Simulation summary

Within HSE06, a Te_As center (site 1 of 2) in Ga5As3Se3 [Pmm2] (site fraction 1/12) is found to have a calculated largest energy gap near the Fermi level of 1.134 eV and a calculated energy separation between the highest filled and lowest empty states of 0.000 eV. In experiments on undoped Ga2.5As1.5Se1.5 (alloy, sphalerite, F-43m), the band gap is 1.6 eV (conductivity and Hall vs temperature).
A neutral Pb_i center in PbVO3Cl [Pnma] (48-atom supercell) was studied in LDA+U, where its cell spin magnetic moment equals 2 μB and its largest local spin magnetic moment μ_spin equals 0.930 μB.
Within HSE06, V substituting for Al (site 2 of 2) in D022 TiAl3 [I4/mmm] (1 in 27) is found to have a density of electronic states g(E) within roughly 0.4 eV on either side of the Fermi level of 0.374 states/eV per atom.
A neutral Ag_i center in KAgRuCl6 [P312] (27-atom supercell) was studied in r2SCAN, where its largest host-atom relaxation distance equals 0.397 Å.
Within r2SCAN, a neutral H_i center in La7Ir3 [P63mc] (40-atom supercell) is found to have a largest host-atom relaxation distance of 0.041 Å.
The (100) surface of Zn3SSe2 [I-4m2] (7.8 Å film) was studied in PBEsol, where its surface energy γ equals 0.43 J/m2.
Within r2SCAN+rVV10, Na2ReI6 [P-31m] (remark: not the ground state) is found to have a D_calc of 4.904 g/cm^3, a mean nearest-neighbour distance of 2.834 Å, a unit-cell parameter a of 7.520 Å, a lattice constant c of 6.870 Å and an average distance d_avg from Na to the 6 nearest atoms of 3.129 Å.
Within r2SCAN, an In_Ga center (site 1 of 4) in Ga6P2As3Sb [Pmm2] (site fraction 1/12) is found to have a substitution energy E_sub of 0.33 eV.
In4Te3S [Fmm2] was studied in r2SCAN-L, where its mean atomic volume equals 31.8 Å3/atom.
Within PBEsol, a (001)-oriented surface of BaPd4Ge4 [I4/m] (7.2 Å thick) is found to have a surface energy γ of 0.83 J/m2.
A (010)-oriented surface of ordered GeSe0.5Te0.5 [Cm] (8.1 Å thick) was studied in HSE06, where its calculated smallest direct gap equals 1.369 eV.
Within HSE06, a (100)-oriented surface of AgZn2GaO4 [I-42m] (4.8 Å thick) is found to have a mean nearest-neighbour distance of 1.896 Å, a film thickness (nucleus to nucleus) of 4.207 Å and a shortest interatomic distance of 1.790 Å.